Calculated properties

## ordered Zr0.5Ti0.5O2 [Pmn21, #31], +6.75% shear, axes [100] and [010]
GGA-PBEsol results
strain-induced change in total energy: 5.072 meV/atom
τ_shear: 1.288 GPa

## CoMg6Ni2 [P2, #3], +1% equibiaxial strain in (001)
MACE-MPA-0 (machine-learned potential) results
strain-induced change in total energy: 1.202 meV/atom
avg. in-plane stress (+ = tension): 1.099 GPa

## LaB2C2 [P4/mbm], +0.5% uniaxial strain along [110]
PET-OMAD-S (machine-learned potential) results
strain-induced change in total energy: 0.478 meV/atom
uniaxial stress (+ tensile, − compressive): 2.491 GPa

## Pb6SeTe5 [P2/m], +1.5% shear strain between [100] and [001]
GGA-PBE results
strain-induced change in total energy: 0.957 meV/atom
τ_shear: 0.594 GPa